orthorhombic HgGeSe in Pmn21, holes
functional: r2SCAN+SOC
remark: The undoped crystal's own electrons and holes change the coefficient by 10 μV/K or more up to 10¹⁹ per cm³ at 600 K and up to 10²⁰ at 900 K, and the second set's often at heavier doping and lower temperature too. Those values, of which some even have their sign reversed, hang on the gap, and on giving electrons and holes the same relaxation time. r2SCAN usually makes a gap too narrow. HSE06 gives these bands a gap of 0.45 eV
600 K Seebeck coefficient when doped to 1e+18 carriers per cubic centimeter: -3 μV/K
600 K Seebeck coefficient when doped to 1e+19 carriers per cubic centimeter: 377 μV/K
600 K Seebeck coefficient when doped to 1e+20 carriers per cubic centimeter: 238 μV/K
600 K Seebeck coefficient when doped to 1e+21 carriers per cubic centimeter: 90 μV/K

K3PtH5 in P4/mbm, holes
functional: r2SCAN+SOC
600 K Seebeck coefficient when doped to 1e+18 carriers per cubic centimeter: 732 μV/K
600 K Seebeck coefficient when doped to 1e+19 carriers per cubic centimeter: 534 μV/K
600 K Seebeck coefficient when doped to 1e+20 carriers per cubic centimeter: 338 μV/K
600 K Seebeck coefficient when doped to 1e+21 carriers per cubic centimeter: 162 μV/K

Sm2O2(CN2) in P-3m1, holes
functional: HSE06
600 K Seebeck coefficient when doped to 1e+18 carriers per cubic centimeter: 795 μV/K
600 K Seebeck coefficient when doped to 1e+19 carriers per cubic centimeter: 596 μV/K
600 K Seebeck coefficient when doped to 1e+20 carriers per cubic centimeter: 398 μV/K
600 K Seebeck coefficient when doped to 1e+21 carriers per cubic centimeter: 203 μV/K

tetragonal silver magnesium aluminum sulfide (AgMg2AlS4) in I-42m, electrons
functional: r2SCAN+SOC
600 K Seebeck coefficient when doped to 1e+18 carriers per cubic centimeter: -414 μV/K
600 K Seebeck coefficient when doped to 1e+19 carriers per cubic centimeter: -223 μV/K
600 K Seebeck coefficient when doped to 1e+20 carriers per cubic centimeter: -77 μV/K

La3AgO6 in P2/m, electrons
functional: r2SCAN+SOC
600 K Seebeck coefficient when doped to 1e+18 carriers per cubic centimeter: -685 μV/K
600 K Seebeck coefficient when doped to 1e+19 carriers per cubic centimeter: -487 μV/K
600 K Seebeck coefficient when doped to 1e+20 carriers per cubic centimeter: -289 μV/K
600 K Seebeck coefficient when doped to 1e+21 carriers per cubic centimeter: -100 μV/K

rhombohedral potassium neodymium telluride (KNdTe2) in R-3m, holes
functional: HSE06
600 K Seebeck coefficient when doped to 1e+18 carriers per cubic centimeter: 591 μV/K
600 K Seebeck coefficient when doped to 1e+19 carriers per cubic centimeter: 394 μV/K
600 K Seebeck coefficient when doped to 1e+20 carriers per cubic centimeter: 206 μV/K
600 K Seebeck coefficient when doped to 1e+21 carriers per cubic centimeter: 69 μV/K

monoclinic yttrium selenide (YSe2) in P21/c, holes
functional: HSE06+SOC
600 K Seebeck coefficient when doped to 1e+18 carriers per cubic centimeter: 565 μV/K
600 K Seebeck coefficient when doped to 1e+19 carriers per cubic centimeter: 407 μV/K
600 K Seebeck coefficient when doped to 1e+20 carriers per cubic centimeter: 210 μV/K
600 K Seebeck coefficient when doped to 1e+21 carriers per cubic centimeter: 41 μV/K

scheelite-type AgIO4, electrons
functional: r2SCAN+SOC
remark: The undoped crystal's own electrons and holes change the coefficient by 10 μV/K or more up to 10¹⁹ per cm³ at 600 K and up to 10¹⁹ at 900 K, and the second set's often at heavier doping and lower temperature too. Those values hang on the gap, and on giving electrons and holes the same relaxation time. r2SCAN usually makes a gap too narrow. HSE06 gives these bands a gap of 1.62 eV
600 K Seebeck coefficient when doped to 1e+18 carriers per cubic centimeter: -294 μV/K
600 K Seebeck coefficient when doped to 1e+19 carriers per cubic centimeter: -248 μV/K
600 K Seebeck coefficient when doped to 1e+20 carriers per cubic centimeter: -100 μV/K

NbRuP in Pnma, electrons
functional: r2SCAN+SOC
remark: The undoped crystal's own electrons and holes change the coefficient by 10 μV/K or more up to 10²¹ per cm³ at 300 K, up to 10²¹ at 600 K and up to 10²¹ at 900 K, and the second set's often at heavier doping and lower temperature too. Those values hang on the overlap, and on giving electrons and holes the same relaxation time. r2SCAN can close a real gap. HSE06 gives these bands no gap
600 K Seebeck coefficient when doped to 1e+18 carriers per cubic centimeter: -9 μV/K
600 K Seebeck coefficient when doped to 1e+19 carriers per cubic centimeter: -9 μV/K
600 K Seebeck coefficient when doped to 1e+20 carriers per cubic centimeter: -9 μV/K
600 K Seebeck coefficient when doped to 1e+21 carriers per cubic centimeter: -16 μV/K

monoclinic lithium niobium oxide (LiNb3O8) in C2/c, electrons
functional: HSE06+SOC
600 K Seebeck coefficient when doped to 1e+18 carriers per cubic centimeter: -693 μV/K
600 K Seebeck coefficient when doped to 1e+19 carriers per cubic centimeter: -495 μV/K
600 K Seebeck coefficient when doped to 1e+20 carriers per cubic centimeter: -298 μV/K
600 K Seebeck coefficient when doped to 1e+21 carriers per cubic centimeter: -114 μV/K

monoclinic Sr4LaO10B3 in Cm, electrons
functional: HSE06+SOC
600 K Seebeck coefficient when doped to 1e+18 carriers per cubic centimeter: -510 μV/K
600 K Seebeck coefficient when doped to 1e+19 carriers per cubic centimeter: -314 μV/K
600 K Seebeck coefficient when doped to 1e+20 carriers per cubic centimeter: -138 μV/K
600 K Seebeck coefficient when doped to 1e+21 carriers per cubic centimeter: -41 μV/K

tetragonal ErB2C2 in P4/mbm, holes
functional: HSE06
600 K Seebeck coefficient when doped to 1e+18 carriers per cubic centimeter: -9 μV/K
600 K Seebeck coefficient when doped to 1e+19 carriers per cubic centimeter: -9 μV/K
600 K Seebeck coefficient when doped to 1e+20 carriers per cubic centimeter: -9 μV/K
600 K Seebeck coefficient when doped to 1e+21 carriers per cubic centimeter: -10 μV/K